Computed values

At the HSE06 hybrid DFT level, a Pt–Na defect pair (Pt_Si–Naᵢ) in elemental silicon (charge 0, spin 1/2, about C1 symmetry, nucleus: Pt with 4 Si at 2.32 to 2.38 Å and 1 Na at 2.67 Å, part of the defect and with the most spin) (remark: transition-metal guests' couplings missed their lab check; the ground state is unsure; much of the isotropic part may be the PAW potential's error; the orbital term is left out, and may be large) shows an isotropic ¹⁹⁵Pt hyperfine coupling constant A_iso of -282 MHz.